Task: estimate the r2SCAN+U+rVV10 result for VSeF2 in P21.
Answer: D_calc 4.30 g/cm3 and energy relative to competing phases 55 meV/atom

Task: estimate the r2SCAN+U result for VF₂ in P4₂/mnm, tetragonal.
Answer: enthalpy of formation -3.0 eV atom⁻¹

Q: What does r2SCAN+rVV10 give for Al₂MoSe₄ in R3̄, rhombohedral?
A: The enthalpy of formation is -0.8 eV atom⁻¹.

Task: estimate the r2SCAN result for LaFe₄Si₂ in I4/mcm, tetragonal.
Answer: D_calc 6.62 g/cm3, energy relative to competing phases 123 meV/atom, atomization energy per atom 4.83 eV atom⁻¹ and DOS(EF) 0.60 per eV per atom